We ran GGA-PBEsol on YLuF$_6$ (P2/m) and found that its θ$_D$ from the mean sound velocity is 385.9 K. When TiMoC$_2$ (P4/mmm) is calculated with r²SCAN, the θ$_D$ from the mean sound velocity is 863.1 K. We ran PET-OMAD-S (machine-learned potential) on Sn$_2$SiGe$_3$ (Cm) and found that its θ$_D$ from the mean sound velocity is 265.0 K. We ran GGA-PBEsol on InGa$_2$AlO$_6$ (R3) and found that its θ$_D$ from the mean sound velocity is 596.1 K.